Compound	System	Method	r_min(Na–P), charge state q = -2 [angstrom]	off-centre displacement of the Na atom at charge -2 [angstrom]
zincblende AlP	sodium at the aluminum position	DFT-HSE06	2.54	0.02